PtRh3Y4 in P4/mmm, no. 123 (+1% (110) biaxial strain) was studied in PET-MAD-S 1.6 (machine-learned potential), where its average volume per atom equals 20.4 Å³ per atom.
Within DFT (LDA), In3S4 in Cmmm, no. 65 (remark: without LO-TO splitting) is found to have a highest phonon wavenumber at q = 0 (without LO–TO splitting) of 288 cm⁻¹.
SnGe in P63mc, no. 186 was studied in DFT-r2SCAN, where its incompressibility equals 55 GPa.
CaAg6Sb2 in P4/mmm was studied in DFT-HSE06 (remark: doubtful), where its polycrystalline transverse sound velocity equals 1.442 km s⁻¹ and its θ_D^el equals 172.9 K.
Within DFT-r2SCAN, SnNiLa2O6 in P4/mmm, no. 123 (at 4.5 gigapascals) is found to have an average volume per atom of 12.5 Å³ per atom.
Within DFT-PBEsol, CuMgBa in P4/nmm, no. 129 (cell parameters taken from BaMgAu) is found to have an incompressibility of 18 GPa.
Within rSCAN, InBPSb in P3m1, no. 156 (-1.2% strain applied along the [1-100] axis) is found to have a calculated E_g^dir of 0.685 eV.
Bi2Sr5OS in P4/mmm, no. 123 was studied in DFT-HSE06, where its incompressibility equals 42 GPa.